[HSE06+D3(BJ)] monoclinic NbSn3S8 (P2/m): electronic DOS in a window of about ±0.4 eV centered on the Fermi energy = 0.133 states/eV per atom
[WC] monoclinic potassium dichloroiodate (KICl2) (C2/c), neutral iodine vacancy defect (Vac_I), 32-atom cell (remark: doubtful: the moment doesn't fit the electron count, so bands are partly filled on this k-mesh): total spin magnetic moment of the cell = 0.599 Bohr magnetons, largest single-site spin moment (m_max) = 0.171 Bohr magnetons
[PET-OMat-S+D3(BJ) (machine-learned potential)] (100) tetragonal Ga4NAs2Sb surface (I-42m), 5.5 Å film: E_surf = 0.93 J m-2
[Hartree-Fock] tetragonal gadolinium fluorosulfide (GdSF) (P4/nmm), neutral interstitial fluorine (F_i), 24-atom cell: total spin magnetic moment of the cell = 57 Bohr magnetons, largest single-site spin moment (m_max) = 7.072 Bohr magnetons
[DFT (LDA)] Hf2Si (I4/mcm), (100) surface, 13.0 Å film (remark: doubtful: it includes the strain energy of another functional's geometry): E_surf = 2.87 J m-2
[DFT-PBEsol] Sr2OTe (P4/nmm), P substituting for Te, 1 in 8: total spin magnetic moment of the cell = 1 Bohr magnetons
[DFT-PBEsol] hexagonal HfAu2Al (P6_3/mmc) (remark: without LO-TO splitting): highest-frequency Γ mode without LO–TO splitting = 293 cm^-1
[SevenNet-0 (machine-learned potential)] Zr4C3O (Cmmm): modulus of rigidity (Hill average) = 119.4 GPa, Hill-averaged Young's modulus = 307.2 GPa, Poisson's ratio (Voigt–Reuss–Hill average) = 0.286, speed of sound (longitudinal, polycrystalline) = 7.729 km s⁻¹, transverse elastic wave velocity in the polycrystal = 4.232 km s⁻¹, elastic Debye temperature θD = 597.8 K
[r2SCAN+rVV10] monoclinic Ta2W3Si10 (C2/m) (remark: doubtful: it includes the strain energy of another functional's geometry): formation energy per atom = -0.36 eV/atom
[PBEsol+DMFT] (10-10) hexagonal Ta2Fe3Ga surface (P6_3/mmc), 8.3 Å film: largest screened d-shell local moment in the paramagnetic phase = 2.094 Bohr magnetons, maximum equal-time d-shell moment = 2.461 Bohr magnetons
[DFT-HSE06] tetragonal digallium pentatelluride (Ga2Te5) (I4/m), niobium atom occupying a gallium lattice site (Nb_Ga), 25% Nb (remark: doubtful: the moment doesn't fit the electron count, so bands are partly filled on this k-mesh): calculated energy gap between occupied and unoccupied states = 0.000 eV, total spin magnetic moment of the cell = 1 Bohr magnetons, largest single-site spin moment (m_max) = 0.766 Bohr magnetons
[PET-OMAD-S (machine-learned potential)] hexagonal tantalum diselenide (TaSe2) (P-6m2), sulfur atom occupying a selenium lattice site (S_Se) (site 1 of 4), 1 in 24 (remark: doubtful: it includes the strain energy of another functional's geometry): substitutional energy = -0.43 eV